DFT results

Q: What does HSE give for a Sc dopant on a Ru site (Sc_Ru) in SrRuO3 (space group I4/mcm, tetragonal) (1 in 8)?
A: The density of states within about 0.4 eV of the Fermi level is 0.075 states/eV per atom, the spin polarisation near the Fermi level is -99.60 %, the net spin moment of the cell is 15 μB and the largest spin moment on one atom is 1.617 μB.

Task: estimate the r²SCAN result for Zr6RhBi2 (space group P-62m, hexagonal).
Answer: density of states within about 0.4 eV of the Fermi level 0.765 states/eV per atom

Task: estimate the vdW-DF-cx result for Ti4AuInN2 (space group P-6m2, hexagonal).
Answer: density of states within about 0.4 eV of the Fermi level 0.551 states/eV per atom

Q: What does GGA-PBEsol give for a N dopant on an O site (N_O) (next to 2 Al and 1 Ru) in RuAlO4 (space group P2_1/c, monoclinic) (1 in 24)?
A: The density of states within about 0.4 eV of the Fermi level is 0.530 states/eV per atom, the spin polarisation near the Fermi level is -12.16 %, the net spin moment of the cell is 2.689 μB and the largest spin moment on one atom is 0.561 μB.

Q: What does HSE give for a Fe dopant on a Co site (Fe_Co) (6-fold site) in Mg2LaCo9 (space group R-3m, rhombohedral) (11.1% Fe)?
A: The density of states within about 0.4 eV of the Fermi level is 0.457 states/eV per atom, the spin polarisation near the Fermi level is -39.97 %, the net spin moment of the cell is 16.61 μB and the largest spin moment on one atom is 3.164 μB.

Q: What does optB88-vdW give for ScAuAl (space group P-62c)?
A: The density of states within about 0.4 eV of the Fermi level is 0.453 states/eV per atom.

Q: What does HSE give for a neutral P vacancy defect (Vac_P) in Y8GaP3Se4 (space group R-3m, rhombohedral) (32-atom cell)?
A: The density of states within about 0.4 eV of the Fermi level is 0.287 states/eV per atom.

Task: estimate the GGA-PBEsol result for Eu3Cu2Zn2P4 (space group P-3m1, trigonal).
Answer: density of states within about 0.4 eV of the Fermi level 1.746 states/eV per atom, spin polarisation near the Fermi level 94.56 % and largest spin moment on one atom 6.768 μB

Q: What does DFT-LDA give for a neutral Mo-on-Ta antisite (Mo_Ta) in TaNb2W4Mo (space group Pmmm, orthorhombic) (32-atom cell)?
A: The density of states within about 0.4 eV of the Fermi level is 0.515 states/eV per atom.

Task: estimate the PBEsol+D3(BJ) result for UIrSi (space group Pnma, orthorhombic).
Answer: density of states within about 0.4 eV of the Fermi level 1.705 states/eV per atom, spin polarisation near the Fermi level 42.95 % and largest spin moment on one atom 0.999 μB

Task: estimate the vdW-DF3-opt2 result for a Tl dopant on an Al site (Tl_Al) in TiNi2Al (space group P6_3/mmc, hexagonal) (1 in 8).
Answer: density of states within about 0.4 eV of the Fermi level 0.703 states/eV per atom

Task: estimate the MS2 result for Ca2RhPd3Ge4 (space group P-4m2, tetragonal).
Answer: density of states within about 0.4 eV of the Fermi level 0.443 states/eV per atom

Q: What does rMS-RPBEl give for Ni substituting for Ru (site 3 of 3) in Ru5Co2 (space group R-3m) (20% Ni)?
A: The density of states within about 0.4 eV of the Fermi level is 1.139 states/eV per atom, the spin polarisation near the Fermi level is -9.87 %, the net spin moment of the cell is 3.364 μB and the largest spin moment on one atom is 1.809 μB.

Q: What does HSE give for a Si dopant on an Al site (Si_Al) in SrGa2Al (space group Pnma, orthorhombic) (1 in 8)?
A: The density of states within about 0.4 eV of the Fermi level is 0.223 states/eV per atom.

Q: What does GGA-PBEsol give for CrCoAl5 (space group P4/mmm, tetragonal)?
A: The density of states within about 0.4 eV of the Fermi level is 0.475 states/eV per atom, the spin polarisation near the Fermi level is 11.77 % and the largest spin moment on one atom is 2.380 μB.

Q: What does GGA-PBEsol give for a Hf dopant on a Ti site (Hf_Ti) in Ti2NbAl9 (space group I4/mmm, tetragonal) (1 in 8) (remark: doubtful: it relaxed to a cell whose proportions differ from the given one's by over 8%)?
A: The density of states within about 0.4 eV of the Fermi level is 0.347 states/eV per atom.